Computed values

Formula & Case & Theory & Remark & Result \\
\hline
Ge substituting for one Zr atom at a depth of 4.6 Å in Si-terminated ZrSi$_{2}$(021) & axes c < a < b & r2SCAN+rVV10 on rescaled rev-vdW-DF2 geometries & the same calculation in rev-vdW-DF2 missed its lab check on pure metals; metastable, as a structure with a displaced host atom lies lower & reaction energy ΔE for host + Ge(s) → Ge-substituted host + Zr(s) 5.04 eV \\
Rh in place of one Ru atom 1.3 Å below the Al-terminated RuAl(100) surface & - & BEEF-vdW on rescaled rev-vdW-DF2 geometries & the same calculation in rev-vdW-DF2 missed its lab check on pure metals & reaction energy ΔE for host + Rh(s) → Rh-substituted host + Ru(s) -0.82 eV; impurity segregation energy, E(this site) − E(same site type 4.3 Å deep) 0.17 eV \\
single Cu dopant replacing a host atom 2.2 Å under the Rh(111) surface & - & r2SCAN+rVV10 on rescaled rev-vdW-DF2 geometries & the same calculation in rev-vdW-DF2 missed its lab check on pure metals; the slab may have a lower magnetic state & reaction energy ΔE for host + Cu(s) → Cu-substituted host + Rh(s) 0.24 eV; impurity segregation energy, E(this site) − E(same site type 4.3 Å deep) -0.28 eV \\
Sn at an Ta site in a-TaC & mean over sites & RPBE on r2SCAN geometries & not checked against measurements; a learned potential made the glass & substitution energy with bulk Sn and bulk Ta as reference states 3.77 eV \\
Al-terminated Al$_{3}$Ta(110) surface with one Al atom at 5.3 Å depth replaced by Br & - & rev-vdW-DF2 & this method missed its lab check on pure metals & substitution energy ΔE$_{sub}$ (Br source: HBr gas minus 0.5 H$_{2}$, Al sink: solid Al) 3.54 eV \\
Mg substituting for one Mo atom 4.0 Å beneath the stepped Mo(321) surface & - & RPBE on rescaled rev-vdW-DF2 geometries & the same calculation in rev-vdW-DF2 missed its lab check on pure metals & reaction energy ΔE for host + Mg(s) → Mg-substituted host + Mo(s) 0.80 eV \\
Ge_Ir in the first atomic plane of stepped Ir(211) & - & rev-vdW-DF2 & this method missed its lab check on pure metals & reaction energy ΔE for host + Ge(s) → Ge-substituted host + Ir(s) -1.91 eV; impurity segregation energy, E(this site) − E(same site type 4.6 Å deep) -2.53 eV \\
Al-terminated γ-TiAl(110) with one Al atom replaced by Ni at a depth of 5.5 Å & indices of the four-atom cell & rev-vdW-DF2 & this method missed its lab check on pure metals & energy of substituting an atom from ferromagnetic solid nickel for aluminum, with the removed atom going to solid aluminum 0.35 eV \\